Computed values

α-cristobalite SiO2(101) slab bearing 4.9 single silanols (≡Si-OH) per square nanometer of surface, band of the Si-O stretch of O bonded to Hf and Si (mixed with the Hf-O stretch of O bonded to Hf and Si; one mode per cell) at the reacting site after the step O-SiMe3* + HfCl4 → O-HfCl3* + SiMe3Cl (earlier: SiMe3(NMe2) binds at O-H and loses NMe2 as HNMe2), cell area 1.6 nm² / PBEsol (remark: such values missed their lab check in r2SCAN+rVV10; the product may have lower forms) / harmonic frequency: 1010 cm⁻¹
ordered Hf0.5Zr0.5O2 in Pc, complex of titanium replacing hafnium and aluminum replacing zirconium, polar orthorhombic phase, Hf and Zr in alternate (001) planes, charge -2, spin 1/2, about C1 symmetry, nucleus: Zr with 7 O at 2.05 to 2.23 Å, 3.4 Å from the atom with the most spin / HSE06 (remark: hardly checked against measurements for such a metal; the isotropic part is numerically unsure by about 3 MHz; the isotropic part lacks core polarization) / ⁹¹Zr principal hyperfine coupling constant of smallest magnitude: -5.71 MHz / zirconium-91 principal hyperfine coupling (intermediate in magnitude): -6.46 MHz / zirconium-91 principal hyperfine coupling (largest in magnitude): -6.68 MHz
amorphous In-Ga-O with In:Ga = 3:1, O atom (bonded to 4 In at 2.10 to 2.20 Å), quenched structure 7, no defects / LAK on r2SCAN geometries (remark: such values missed their lab check; a learned potential made the glass) / oxygen-17 quadrupolar coupling C_Q: 1.60 MHz
Si(100)-(2×1), with one H on each dimer atom, band of the umbrella of CH3 bonded to C (mixed with the wag of CH2 bonded to C and N; 7 modes per cell) at the reacting site after the step Si-H* + Hf(NEt2)4 → Si-Hf(NEt2)3* + HNEt2, 1.2 nm² cell / r2SCAN+rVV10 (remark: the product may have lower forms) / participation of the named motion in the band: 64 %
amorphous oxide with a metal composition of In:Ga:Zn = 1:3:6, O atom (bonded to 1 In, 1 Ga and 2 Zn; 2.60 Å from the defect) at an O vacancy (charge +2; the missing O was bonded to 1 In and 3 Zn; nearest metals Zn at 2.0 Å, Zn at 2.0 Å, In at 2.4 Å, Zn at 2.5 Å and Zn at 2.9 Å) / HSE06 on r2SCAN geometries (remark: such values missed their lab check; a learned potential made the glass) / oxygen-17 quadrupolar coupling C_Q: -2.30 MHz
amorphous oxide with a metal composition of In:Ga:Zn = 5:1:3, O atom (bonded to 3 In and 1 Ga at 1.88 to 2.42 Å), quenched structure 5, no defects / LAK on r2SCAN geometries (remark: such values missed their lab check; a learned potential made the glass) / oxygen-17 quadrupolar coupling C_Q: 2.60 MHz
gaseous Mn(CO)(OH2), name: aqua(carbonyl)manganese / ωB97M-V//ωB97X-D3(BJ) (remark: not checked against measurements; spin-contaminated) / first adiabatic ionization energy: 5.51 eV
Rh(acac)(CO)2 adsorbed on Rh(211) precovered with 7.3 CO per nm², 1.78 nm² cell, acac: acetylacetonate / rev-vdW-DF2 / net atoms-in-molecules (AIM) charge of the adsorbate: -0.12 e / adsorbate-induced work function change: -0.69 eV / highest harmonic wavenumber of the adsorbate: 3080 cm⁻¹
Al grain-boundary diffusion in the (20-21)[1-210] symmetric tilt GB of HCP Ru / PBEsol (remark: the same calculation in r2SCAN missed its lab check) / segregation energy from the Ru lattice interior, most stable bulk site as reference (negative = stable segregation): -0.63 eV
GaP (F-43m) at a substitutional B doping level of 7.7×10²⁰ cm⁻³ (Ga-site dopant fraction x = 3.12%), regularly spaced neutral dopants, constrained to the pristine r2SCAN cell, no SO coupling / LAK on r2SCAN geometries (remark: the same calculation in HSE06 missed its lab check) / calculated bandgap shift upon doping, measured between the host-like band edges: -0.046 eV
HfO2 (polar orthorhombic, No. 29) doped with Ba and Nb on 6.25% and 12.5% of the cation sites respectively, fully relaxed, one Hf26Nb4Ba2O64 SQS, lowest unconstrained polarization switching pathway found for 32 f.u. / HSE06 on r2SCAN+rVV10 geometries (remark: the saddle is unconfirmed) / calculated band gap (at the transition state): 4.37 eV
amorphous Ga-Zn-O with Ga:Zn = 1:2, O atom (bonded to 1 Ga and 2 Zn; to 1 Ga and 3 Zn without the defect; 2.91 Å from the defect) at an O vacancy (charge +2; the missing O was bonded to 1 Ga and 3 Zn; nearest metals Zn at 2.1 Å, Zn at 2.3 Å, Zn at 2.5 Å, Ga at 3.1 Å and Zn at 3.3 Å) / r2SCAN (remark: not checked against measurements; a learned potential made the glass; includes a lasting rearrangement of the glass; without the cell's charged background, about 0.2 eV higher per unit of positive charge; with the core hole its sign may differ) / initial-state O 1s binding energy relative to the average for oxygen in the defect-free film: -0.35 eV / initial-state ΔBE(O 1s) vs. the same atom without the defect: 0.31 eV
amorphous As2Se3, reaction Se-Se + H2O → Se-OH + H-Se of one molecule with one Se-Se bond, at one 2.37 Å bond picked as typical, with the attacked Se bonded to 1 Se and 1 As, and the leaving Se to 1 Se and 1 As at an angle of 101° to the bond / r2SCAN+rVV10 (remark: this method missed its lab check on reaction energies; a learned potential made the glass) / reaction Gibbs energy at 25 °C and 1 bar partial pressure of each gas: 1.51 eV / reaction Gibbs energy at 400 °C and 1 bar partial pressure of each gas: 2.06 eV / reaction Gibbs energy at 900 °C and 1 bar partial pressure of each gas: 2.76 eV
diamond-cubic Ge, complex of nitrogen at a substitutional site and indium at a substitutional site, at the measured lattice, charge 0, atom: Ge with 1 N at 2.06 Å and 3 Ge at 2.48 to 2.52 Å, 2.1 Å from the defect / PBEsol ΔSCF on r2SCAN geometries (remark: such values missed their lab check; one k-point can split like atoms by about 0.3 eV; less sure, as charge may have moved towards the hole) / binding-energy shift of the Ge 2p photoemission peak from its position in the defect-free material: 0.52 eV
amorphous In-Ga-Zn oxide (In:Ga:Zn = 3:1:1), In atom (bonded to 6 O at 2.07 to 2.25 Å), defect-free, quenched sample 5 / LAK on r2SCAN geometries (remark: such values missed their lab check, which had only other elements; a learned potential made the glass) / ¹¹⁵In NQCC (C_Q): -194 MHz
amorphous HfO2 with 6.7 F atoms/nm², surface Hf atom (bonded to 5 O and F, and to O of the adsorbate; 3.9 Å below the adsorbate-free surface's top heavy atom; one of 2 alike) beside adsorbed atomic O, surface concentration Γ = 0.84 nm⁻² / PBEsol ΔSCF on r2SCAN+rVV10 geometries (remark: its lab check passed, but had no case like this; one small patch, and a learned potential made the glass; the surface is metastable, as it has a lower form; its calibration, in a metal, may not carry over; a bond of the surface opens; less sure for a transition metal in a compound) / Hf 4f7/2 core-level binding energy (CLBE, from the surface's pre-adsorption vacuum level, aligned to one measured peak): 22.00 eV
clean Co(0001) surface, band of the symmetric Co-Cl stretch of Cl bonded to three Co (mixed with the motion of the slab's own bonds; Mo-Cl stretch of Cl bonded to two Co and Mo; one mode per cell) at the reacting site after the step MoCl5 → MoCl4* + Cl*, cell area 0.8 nm² / rev-vdW-DF2 (remark: such values missed their lab check in r2SCAN+rVV10; the product may have lower forms) / harmonic frequency: 311 cm⁻¹
Mg replacing Ga near the interface of Si3N4 on the polar GaN surfaces, interface 1 (Si3N4 on Ga-polar GaN(0001)), 5.9 Å into the GaN / TASK (remark: one site in one model; shallow levels aren't counted) / charge state stable throughout the band gap of GaN: -1 e
loss of one O atom from adsorbed IrO(CH2CHCHCH2) to the Ir(211) surface, leaving Ir(CH2CHCHCH2)* and O* / optB88-vdW//rev-vdW-DF2 (remark: the same calculation in rev-vdW-DF2 missed its lab check) / activation energy from the adsorbed reactant: 0.53 eV
theta-Al2O3 in C2/m, complex of a vacancy on the oxygen sublattice and gallium replacing aluminum, charge -1, spin 1/2, on the Al site with 4 O at a mean 1.77 Å and the O site with 3 Al at a mean 1.79 Å, about C1 symmetry, nucleus: Al with 5 O at 1.89 to 2.05 Å, with the most spin / DD-PBE0 on HSE06 geometries (remark: the isotropic part lacks core polarization) / ²⁷Al isotropic hyperfine coupling constant: 658 MHz / ²⁷Al dipolar hyperfine coupling b (A∥ = a_iso + 2b): 23.0 MHz
ZrN in Fm-3m, stretched along [111] with all other stress components relaxed to a constant 4 GPa hydrostatic pressure, stress and strain in excess of their hydrostatic values / PBEsol / σ_true (tension, ε = 1%): 3.29 GPa / σ_true (tension, ε = 2.5%): 8.26 GPa / σ_true (tension, ε = 5%): 16.5 GPa / σ_true (tension, ε = 7.5%): 24.8 GPa / σ_true (tension, ε = 10%): 33.0 GPa / σ_true (tension, ε = 12.5%): 41.1 GPa
4H-SiC in P63mc, S on C's site next to a vacancy of C, 4H polytype, charge +2, on the C site with 4 Si at 1.89 Å and the C site with 4 Si at 1.88 to 1.90 Å, atom: C with 4 Si at 1.88 to 1.94 Å, 3.0 Å from the defect / PBEsol ΔSCF on r2SCAN geometries (remark: such values missed their lab check) / C 1s core-level shift relative to the same site in the perfect crystal: 0.91 eV / C 1s binding energy minus its site-averaged value in the defect-free lattice: 0.93 eV
monoclinic ZrO2, complex of a vacancy on the oxygen sublattice and titanium replacing zirconium, charge 0, spin 1, on the O site with 3 Zr at a mean 2.09 Å, about C1 symmetry, nucleus: O with 4 Zr at 2.10 to 2.28 Å, 4.92 Å from the atom with the most spin / PBEsol on HSE06 geometries / isotropic hyperfine interaction with the oxygen-17 nucleus: -2.42 MHz / electron–nuclear dipolar coupling constant T for ¹⁷O (A∥ = A_iso + 2T): -0.57 MHz / spin-up minus spin-down electron count in the atom's Voronoi cell: 0.009 electrons
beta-Ga2O3 in C2/m, complex of beryllium replacing gallium and aluminum replacing gallium, charge 0, spin 1/2, on the Ga site with 4 O at a mean 1.84 Å and the Ga site with 6 O at a mean 2.00 Å, about C1 symmetry, nucleus: Ga with 6 O at 1.92 to 2.08 Å, 2.08 Å from the atom with the most spin, the higher in isotropic coupling's size of 2 such / HSE06 (remark: the isotropic part lacks core polarization) / ⁶⁹Ga isotropic hyperfine coupling: -52.6 MHz / anisotropic part (A∥ − a_iso)/2 of the ⁶⁹Ga hyperfine interaction: -0.91 MHz
HfC in Fm-3m, Co migration by the interstitial mechanism / r2SCAN / Bader atomic charge of cobalt in the transition-state configuration: -0.06 e / magnetic moment of Co at the transition state: 0.95 μB / relaxation volume ΔV_rel at the transition state: 17.2 Å3 / shortest Co-C interatomic distance at the saddle point: 1.82 Å / shortest Co-Hf interatomic distance at the saddle point: 2.13 Å
amorphous In-Zn oxide (In:Zn = 1:3), Zn atom (bonded to 4 O; 3.90 Å from the defect) (the higher in coupling of 2 such) at an O vacancy with one H 3.5 Å away (charge -1; as H on metal; the missing O was bonded to 1 In and 3 Zn; the metals nearest to the vacant site are Zn at 1.5 Å, Zn at 2.0 Å, Zn at 2.1 Å, In at 2.1 Å and In at 3.5 Å) / LAK on r2SCAN geometries (remark: such values missed their lab check; a learned potential made the glass; it may ionize in a larger cell; metals trap two of the electrons, and in HSE06 such forms are almost never as stable as charge +1) / C_Q(⁶⁷Zn): 20.9 MHz
NiAl in Pm-3m, randomly placed Hf atoms on Al sites, 2.8 defects per 100 lattice sites, i.e. 6% of the Al sublattice, static lattice, directionally averaged / r2SCAN + Kubo-Greenwood on PBEsol geometries / residual resistivity ρ0: 19.3 micro-ohm cm / specific residual resistivity of the defects ρ0/c: 6.8 μΩ cm per % of sites
Si0.5Ge0.5(100)-(2×1), with one H on each dimer atom, etch step (*Si)GeF3 + HF(g) → *SiH + GeF4(g) (HF breaking the last Ge-Si back bond; once the site has reacted with 2 HF), at the Ge that starts bonded to F at 1.73, F at 1.75, F at 1.75 and Si at 2.39 Å, whose 2.39 Å bond breaks, 1.22 nm² cell / HSE06-D3(BJ)//r2SCAN+rVV10 with a ωB97M-V cluster correction (remark: not checked against measurements; may include the relief of strain in an etched pit; one random arrangement of the alloy) / energy of the separated products relative to the separated reactants: 0.20 eV / ΔE_rxn from isolated reactants to adsorbed products (before desorption): -0.14 eV / E_des of the gaseous product: 0.34 eV
monoclinic ZrO2, space group P21/c, with Y on 3.12% and V on 3.12% of cation sites, stress-free, Zr30YVO64 SQS supercell, one configuration / r2SCAN+rVV10 / average length of bonds to V: 1.832 Å
clean AlN(10-10) with adsorbed SiHCl3, coverage 1.08 per nm², reacted: split into SiHCl2 (on Al and N) and Cl (on Al), 1 Si-Cl bond opened / HSE06-D3//r2SCAN+rVV10 (remark: not checked against measurements; other products may be lower) / adsorption energy of the reacted state relative to the gas-phase molecule (negative if exothermic): -4.13 eV
bare Mo(110), one impact of a neutral 50 eV Ar atom, incident along the normal, aimed at a point 0.1 Å from the highest Mo atom, on a line that passes 0.10 Å from Mo at the top and 1.47 Å from Mo 2.1 Å below the top, slab at 0 K, depths below the host's highest atom, negative above it / r2SCAN molecular dynamics (remark: one trajectory, not a mean) / increase in potential energy at t = 0.8 fs: -0.03 eV / increase in potential energy at t = 5 fs: -0.03 eV / increase in potential energy at t = 9.2 fs: 0.09 eV / increase in potential energy at t = 13.4 fs: 1.21 eV / increase in potential energy at t = 17.8 fs: 13.94 eV / increase in potential energy at t = 21.9 fs: 36.21 eV
monolayer of WS2, one impact of a neutral 25 eV Ar atom, incident along the normal, aimed at a point 0.1 Å from the highest W atom, on a line that passes 1.77 Å from S at the top and 1.80 Å from S at the top, slab at 0 K, at the moment of the greatest force on the projectile / RPBE on r2SCAN geometries (remark: not checked against measurements; one trajectory, not a mean) / PE vs. resting slab + distant projectile: 18.96 eV